Task: estimate the HSE06 on r2SCAN geometries result for an O atom (bonded to 2 In and 1 Zn at 1.92 to 2.12 Å) in InGaZnO4 (amorphous) (defect-free, quenched sample 4) (remark: such values missed their lab check; a learned potential made the glass).
Answer: ¹⁷O NMR quadrupolar coupling parameter C_Q 5.16 MHz

Q: What does PBEsol on r2SCAN geometries give for an extra Mo atom in PSG with P:Si = 1:8 (charge +2, Fermi level at mid-gap, mean over cells' lowest sites) (remark: not checked against measurements; the glass is a bond-switching model)?
A: The formation energy in the Mo-rich limit (bulk Mo reference) is 5.30 eV and the solution energy relative to an isolated Mo atom is -1.82 eV.

Task: estimate the r2SCAN meta-GGA result for a vanadium atom occupying a Hf lattice site in monoclinic HfO2 (space group P2_1/c, No. 14) (charge +1).
Answer: off-centre shift of vanadium relative to the lattice site 0.13 Å

Task: estimate the CCSD(T)//ωB97X-D3(BJ) result for the gas-phase dissociative ionization e⁻ + InMe(NH3) → In(NH3) + CH3⁺ + 2 e⁻ (remark: not checked against measurements).
Answer: reaction threshold energy from thermochemistry at 0 K 12.08 eV

Q: What does r2SCAN with HSE06 band edges give for a B(Ga) center in CuAu-ordered GaAlAs2 (an ordered alloy, with the pure elements as reservoirs) (remark: not checked against measurements)?
A: The E_form (EF at midgap) is 1.80 eV and the q minimizing the formation energy E_f(q) at EF = Eg/2 above the VBM is 0.00 e.

Task: estimate the RPBE//rev-vdW-DF2 result for Nb(CH3O)3(ads) → Nb(CH3O)2(ads) + CH3O(ads) on NbSi2(10-12) with Si termination (remark: the surface itself rearranges).
Answer: forward activation barrier from the adsorbed reactant 0.34 eV

Task: estimate the r2SCAN+rVV10 result for the ligand transfer F* + Si(CH3)4 → CH3* + SiF(CH3)3, which hands CH3 to a top Zr atom (originally bonded to 6 F) on (100) crystal plane of beta-phase ZrF4, as a surface (1.54 nm² cell).
Answer: zero-point vibrational energy correction to the barrier from the adsorbed state 0.00 eV, zero-point energy correction to the transition-state energy, relative to the separated reactants 0.00 eV, ZPE correction to the adsorption energy before reaction 0 eV and ZPVE correction to ΔE_rxn (separated products relative to separated reactants) -0.05 eV

Q: What does transition-state theory on HSE06-D3(BJ)//r2SCAN+rVV10 with a ωB97M-V cluster correction give for the etch step (*O)2SiF2 + H2O(g) → (*O)SiF2(OH) + *OH (H2O breaking the Si-O back bond) on F/SiO2(0001) (α-quartz, F coverage 9.7 nm⁻²) (1.44 nm² cell) (remark: r2SCAN+rVV10 missed its lab check on barriers; a higher saddle may lie on the way)?
A: The log10 of the rate of passage through the TS in s⁻¹ per free site from the gas-phase reactant at 1 Torr and 25 °C is -13.5, the log10 of the rate of passage through the TS in s⁻¹ per free site from the gas-phase reactant at 1 Torr and 250 °C is -6.9, the log10 of the rate of passage through the TS in s⁻¹ per free site from the gas-phase reactant at 1 Torr and 600 °C is -3.3, the log10 of the rate constant in s⁻¹ for reaction from the adsorbed state at 25 °C is -8.4, the log10 of the rate constant in s⁻¹ for reaction from the adsorbed state at 250 °C is 0.0 and the log10 of the rate constant in s⁻¹ for reaction from the adsorbed state at 600 °C is 4.4.

Q: What does r2SCAN meta-GGA give for a P(O) center in β-Ga2O3 (space group C2/m, No. 12) (charge -1, on the O site with 3 Ga at 1.84 to 1.94 Å, atom: O with 4 Ga at 1.89 to 2.13 Å, 2.8 Å from the defect)?
A: The ground-state q_Bader(O) is -1.31 e and the Δq_Bader(O) relative to the pristine bulk is 0.00 e.

Q: What does r2SCAN with a full core hole give for an O atom (neighbours Zn at 1.98 Å (which has 4 O), In at 2.07 Å (4 O), Zn at 2.09 Å (4 O), Zn at 2.13 Å (4 O); 2.54 Å from the defect) at an O vacancy (charge +2; the missing O was bonded to 2 In and 2 Zn; nearest metals In at 2.5 Å, Zn at 2.6 Å, Zn at 2.6 Å, Zn at 2.6 Å and In at 2.7 Å) in amorphous mixed oxide of indium, gallium and zinc in the atomic proportions 5:1:6 (remark: such values missed their lab check; a learned potential made the glass)?
A: The ΔE_onset (O K-edge XAS, relative to the same atom without the defect) is -0.74 eV and the defect-induced shift of the same atom's O K-edge absorption centroid is -0.23 eV.

Q: What does optB88-vdW//rev-vdW-DF2 give for AlClI* ⟶ AlCl* + I* at the Al-terminated (110) facet of γ-phase TiAl (remark: this method puts whole depositions too far uphill)?
A: The ΔE of reaction with adsorbates at infinite separation is 0.15 eV.

Task: estimate the r2SCAN meta-GGA result for Mg_Ga at the Ga core of the 30° Shockley partial dislocation in GaAs (space group F-43m, No. 216) (Burgers vector 1/6⟨112⟩, line along ⟨110⟩, glide plane (111), core structure: glide set, with its core atoms paired along the line, one defect per 16.0 Å of line).
Answer: distance between Mg and its closest neighboring atom at the core, charge -1 2.56 Å, Löwdin atomic charge of Mg at the dislocation core (defect charge state -1) 1.43 e, lowest-energy site to core center distance (q = -1) 3.3 Å and excess Voronoi volume of its most stable site in the clean dislocation core, for charge state -1 5.0 %

Q: What does HSE06 hybrid DFT give for H_O in a-InGaO (In:Ga = 3:1) (mean over sites) (remark: a learned potential made the glass; not checked against measurements; the RPA puts such levels lower in energy; leaves out sites that trap nothing, so probably too deep for the whole film; some of its traps are shallow in r2SCAN, and may ionise in a larger cell)?
A: The (+1/-1) transition level below the conduction band is -0.96 eV and the (+1/-1) charge transition level below the conduction band minimum, after any downhill hop in each charge state is -1.20 eV.

Task: estimate the r2SCAN+rVV10 result for TiO2:Ga,Sb (α-PbO2 type, 1 Ga_Ti + 1 Sb_Ti per 8 f.u.) (lowest arrangement found, stress-free) (remark: this method missed its lab check; these methods wrongly put other TiO2 phases below rutile; the α-PbO2-type cell's phonons weren't tested).
Answer: energy relative to rutile -15.6 meV per formula unit

Task: estimate the DFT-LDA result for perovskite SrTiO3 with 1 Sr replaced by La and 1 Ti by Al in a supercell of 4 formula units (lowest arrangement found, (001) film at +2% biaxial strain, space group P1) (remark: not checked against measurements; for one orientation of the dopants; its symmetry isn't settled).
Answer: energy cost of straining the stress-free cell 56.6 meV per formula unit and average in-plane stress (tensile positive) 6.6 GPa

Task: estimate the r2SCAN+rVV10 result for 1T-PtS2 monolayer, free-standing, with one top-side S point vacancy and one Mo atom (where it lands from above).
Answer: QB(Mo) 1.06 e, Hirshfeld moment on Mo 2.01 μB, net magnetic moment (spin) 2 μB and nearest-neighbor Mo–Pt distance 2.46 Å